## elemental silicon (space group Fd-3m, No. 227), bismuth impurity on silicon site at an intrinsic (vacancy-type) Frank partial dislocation, Burgers vector 1/3⟨111⟩, line along ⟨110⟩, fault plane (111), core structure: 5/7 ring, with every atom fourfold, one defect per 15.4 Å of line
r²SCAN results
Bi nearest-neighbour distance at the dislocation core (q = +1): 2.67 angstrom
net atomic charge of Bi at the dislocation core from Löwdin population analysis, charge state +1: 0.26 e
distance of the lowest-energy site from the dislocation core centre, charge state +1: 3.6 angstrom
excess Voronoi volume, in the undecorated dislocation core, of the lowest-energy site for defect charge +1: 9.8 %

## elemental tantalum (space group Im-3m, No. 229), Bi_Ta at the 71° mixed 1/2⟨111⟩ dislocation, b = 1/2⟨111⟩, line direction ⟨111⟩, slip plane (110), defect spacing of 8.5 Å along the line
PBEsol results
nearest-neighbor distance of Bi in the bulk: 2.90 angstrom
Löwdin partial charge of Bi in bulk material: 0.00 e